Computed values

hexagonal LaH₃O₃ by DFT (PBEsol) → volume 9.9 A^3/atom